Simulation summary

Task: estimate the PBEsol result for Ge at the Si position (Ge_Si) in Au₂YSi₂ [No. 139] (1/10 substitution).
Answer: D(E) averaged from about 0.4 eV below to about 0.4 eV above EF 0.248 states/eV per atom